DFT results

tetragonal CoGa$_{4}$Al (space group I4/mcm) by r2SCAN meta-GGA => volume per atom 15.3 A^3/atom
monoclinic Cu$_{2}$ZnSiSe$_{3}$S (space group Cm), (001) face by r2SCAN meta-GGA (remark: may be polar) => E$_{surf}$ 1.04 J/m2
rhombohedral PtSe$_{2}$ (platinum diselenide) (space group R$\bar{3}$m), (0001) face by r2SCAN+rVV10 => ionisation energy 5.47 eV
orthorhombic PdAsSe (space group Pbcn), (100) face by r2SCAN+rVV10 => semilocal EA 4.92 eV, IE (semilocal DFT) 5.47 eV
monoclinic Cu$_{2}$ZnIn$_{2}$S$_{5}$ (space group Cm) by r2SCAN+rVV10 => bulk modulus K 77 GPa
Mo11RuSi24 (space group P1), (110) surface by r2SCAN meta-GGA => E$_{surf}$ 1.81 J/m2
tetragonal Ni$_{2}$Be (space group I4/mmm), (103) face by r2SCAN meta-GGA => workfunction 5.14 eV
tetragonal Na$_{3}$Mg$_{2}$F$_{7}$ (space group I4/mmm), (001) face by r2SCAN+rVV10 => E$_{surf}$ 0.54 J/m2
orthorhombic GeO (germanium(II) oxide) (space group P2$_{1}$2$_{1}$2$_{1}$) by HSE06 hybrid DFT => heat of formation -1.09 eV/atom [experiment: GeO (phase not stated): formation enthalpy -261.9 kJ/mol (298.15 K, brown form)]
triclinic Sn$_{24}$Ge$_{7}$O$_{37}$(SeO$_{3}$) (space group P1) by r2SCANh => net spin moment 0.00 μB/atom
orthorhombic HfZnAl (space group Imma), (011) face by r2SCAN meta-GGA (remark: on the Hf side of (011), next to Al and Hf) => r²SCAN co-adsorption energy of adjacent CO$_{2}$ fragments -3.67 eV
monoclinic Bi$_{2}$(SeO$_{3}$)$_{2}$(SeO$_{4}$) (space group C2/c), Te-on-Se substitution by r2SCAN, against HSE06's band edges => position of the defect's donor level below E$_{CBM}$ 4.17 eV, acceptor transition level relative to the valence band maximum 2.76 eV, deepest defect energy level (above the VBM or below the CBM, whichever is closer) 2.23 eV, photon energy ħω_max at the maximum of the defect emission band 3.12 eV, classical capture barrier 2.32 eV